- wurtzite ZnO (space group P63mc), Nb substituting for Zn, 1 in 18: DSH (remark: doubtful: the moment doesn't fit the electron count, so bands are partly filled on this k-mesh) calculated widest gap near the Fermi level 2.653 eV, calculated gap between filled and empty levels 0.000 eV, net spin moment of the cell 2 μB, largest spin moment on one atom 1.560 μB; vs experimental value: undoped ZnO (adamantine, P63mc): band gap = 3.3 eV (300 K)